When V at infinite dilution in tetragonal zinc zirconium nitride ZnZr₈N₄ [I4/m] is calculated with r2SCAN meta-GGA, the ΔH_sol(V) is 0.00 eV, the dissolution energy of vanadium at saturation is 0.00 eV and the change in supercell volume due to one V atom is 0.6 Å3.
When V at infinite dilution in rhombohedral titanium molybdenum carbide Ti₄MoC₅ [R-3m] is calculated with r2SCAN meta-GGA, the ΔH_sol(V) is -1.70 eV, the dissolution energy of vanadium at saturation is -0.49 eV and the change in supercell volume due to one V atom is -2.8 Å3.